DFT results

We ran PBEsol on C1 Se2 in Pbcn, No. 60 (at a pressure of 3 GPa) (remark: doubtful: it includes the strain energy of another functional's geometry) and found that its enthalpy relative to the P42/mnm structure is -21.19 meV/atom.